Simulation summary

bare Mo(110) versus 4H-SiC(0001), with one H on each top Si atom, initial uptake of MoF6 with no inhibitor, precursor at 10 Pa by transition-state theory on rev-vdW-DF2//r2SCAN+rVV10 (no better than guessing on published processes) (remark: this method missed its lab check on sticking probabilities; first steps on ideal surfaces, not a film's selectivity; the limits are for a further step that takes 1 s or no time; this approach missed its lab check on selectivity; uptake on Mo(110) may be too high) => lower limit of log10 of the uptake rate on Mo(110) over that on H-terminated SiC at 250 °C 16.0, lower limit of log10 of the uptake rate on Mo(110) over that on H-terminated SiC at 400 °C 13.3, lower limit of log10 of the uptake rate on Mo(110) over that on H-terminated SiC at 550 °C 11.5, upper limit of log10[r(Mo(110))/r(H-terminated SiC)] at 250 °C 26.7, upper limit of log10[r(Mo(110))/r(H-terminated SiC)] at 400 °C 21.6, upper limit of log10[r(Mo(110))/r(H-terminated SiC)] at 550 °C 18.3